Computed values

* Pd3Ag2Al (C2/m), neutral Pd vacancy (13-fold site), 36-atom cell, from the pure elements: PET-MAD-S 1.6 (machine-learned potential) defect formation energy 1.42 eV